ZnHf2Si in P-1, no. 2, point defect Pb_Si, 1 out of 8 by BEEF-vdW (remark: doubtful: it includes the strain energy of another functional's geometry) -> energy of substitution 2.60 eV
Al3PdSr in I4mm, no. 107, (100) surface, film thickness 6.5 Å by mBEEF -> vacuum work function 3.55 eV
Pd13Rh2 in P-1, no. 2, (100) surface, film thickness 9.0 Å by GGA-PBEsol -> magnetic moment per atom 0.17 μB per atom
IrMnCaGe2 in I-4m2, no. 119, point defect Ni_Ir, 11.1% Ni substitution by r²SCAN -> density of states within about 0.4 eV of the Fermi energy 0.388 states/eV per atom, spin polarization near the Fermi level 13.69 %, total spin moment m_s of the cell 27.23 Bohr magnetons, max. atomic spin moment m_s 3.460 Bohr magnetons